Computed values

When AlFeNbOs (F-43m) is calculated with r2SCANh, the E_form is -0.37 eV/atom.

When Ni4AlCrTi9O25 (P21) is calculated with r2SCAN+U, the V/N is 11.2 Å³ per atom.

We ran r2SCAN on Ge3Nd3Y2 (P6_3/mcm) and found that its bulk elastic modulus is 67 GPa.

When B4Co4Y (P4_2/nmc) is calculated with r2SCAN, the bulk elastic modulus is 235 GPa.

When ZrSi2-type Ge2Lu (substrate: Ge(001)) is calculated with r2SCAN, the lattice mismatch strain with Ge(001) at the best simple match is 4.4 % and the MCIA on the germanium (001) substrate for mismatch up to 2% is 64 Å².

We ran r2SCAN+U on a neutral Sn vacancy in ZnNiSnO4 (Imma) and found that its change in total cell magnetization due to one vacancy is 0.00 μB.

We ran r2SCAN+rVV10 on Zn13Al3 (P-6m2) and found that its E_form is 0.06 eV/atom.

We ran HSE06 on Al2Ga2O5 (C2/c) and found that its theoretical min. direct gap is 4.72 eV, its theoretical energy gap including spin-orbit interaction is 4.65 eV, its calculated density is 3.68 g/cm^3 and its decomposition energy (negative if stable) is 48 meV atom⁻¹.